La₂TaN₃O (Immm, no. 71), (100) surface plane, 4.0 Å thin film by r2SCAN+rVV10 → conduction band minimum below the vacuum level 1.36 eV
HfZrSnSe₆ (R3, no. 146), freestanding sheet, 1L by r2SCAN-L → conduction band minimum below the vacuum level 5.54 eV
MnS2O6F2 (P-3), sheet, 1 layer by r2SCAN+rVV10 → conduction band minimum below the vacuum level 2.30 eV
PtGeTe (Pca2₁, no. 29), (010) surface plane, 6.3 Å thin film by DFT (r2SCAN) → conduction band minimum below the vacuum level 4.63 eV
CoC₄N₂H₈O₄ (C2/m, no. 12), freestanding sheet, 1L by rVV10 → conduction band minimum below the vacuum level 4.27 eV
In₂B₂PAs₃ (Cm, no. 8), (010) surface plane, 9.3 Å thin film by hybrid DFT (HSE06) → conduction band minimum below the vacuum level 3.78 eV
HfTi₂Se₆ (P3̄1m, no. 162), freestanding sheet, 1L by HSE06+D3(BJ) → conduction band minimum below the vacuum level 5.11 eV
K₂PtSb₂ (Cmcm, no. 63), (100) surface plane, 6.9 Å thin film by DFT (r2SCAN) → conduction band minimum below the vacuum level 1.59 eV
InAl₂Sb₃ (C2, no. 5), (100) surface plane, 20.0 Å thin film by MS-PBEl → conduction band minimum below the vacuum level 3.86 eV
La2ZnTiO6 (P21/c), (010) surface, 5.6 Å film by BEEF-vdW → conduction band minimum below the vacuum level 2.59 eV
AgNiO₂, (001)-oriented slab, thickness ≈ 7 Å, indices referred to the ordered cell by hybrid DFT (HSE06) (remark: doubtful) → conduction band minimum below the vacuum level 4.77 eV
BaTiV₂O₈ (C2/m, no. 12), (110) surface plane, 4.7 Å thin film by HISS+SOC → conduction band minimum below the vacuum level 4.52 eV